{"compound": "Mo1 N1 W1", "space_group": "I-4m2", "system": "(100) surface plane, 8.5 Å thick film", "method": "DFT (LDA)", "remark": "doubtful: it includes the strain energy of another functional's geometry", "E_surf [J/m^2]": 2.5}